Simulation summary

Formula, Space group, Functional, Calculated band gap Eg [eV]
Sr2BiGaS5, "Pnma, No. 62", r²SCAN+rVV10, 2.50
CsGa3F8, P4/nmm, r²SCAN+rVV10, 4.01